Computed values

[HSE06 on r²SCAN+rVV10 geometries] a free-standing (011) film of 8 cation layers cut from polar orthorhombic (Pca21) HfO2, polar axis c, with 1 × (O replaced by N on the positive face and H⁺ added on the negative face) per 37 Å² cell (remark: not checked against measurements; sensitive to the arrangement of H; the k-mesh can miss a band edge): ionisation energy of the positively polarised face = 6.53 eV, ionization energy of the negative polar surface = 6.18 eV, electron affinity E_vac − E_C on the side with positive bound polarization charge = 1.66 eV, electron affinity χ of the negatively poled surface = 1.31 eV, theoretical band gap E_g (counting any surface states) = 4.87 eV